{"compound": "monoclinic HfO2", "space_group": "No. 14", "system": "oxygen-site fluorine, charge state 0, total spin 1/2, O site with CN = 3 (avg. O–Hf 2.08 Å), point group ≈ C1", "method": "r2SCAN on HSE06 geometries", "N↑ − N↓ summed over all F atoms [electrons]": 0.01, "N↑ − N↓ summed over all Hf atoms [electrons]": 0.64, "N↑ − N↓ summed over all O atoms [electrons]": 0.35}
{"compound": "α-quartz SiO2", "space_group": "No. 154", "system": "oxygen-site fluorine neighboring an interstitial fluorine atom, charge state -1, total spin 1/2, approximate point group C1", "method": "HSE06 hybrid DFT", "remark": "this charge is never the stable one", "N↑ − N↓ summed over all F atoms [electrons]": 0.16, "N↑ − N↓ summed over all O atoms [electrons]": 0.22, "N↑ − N↓ summed over all Si atoms [electrons]": 0.62}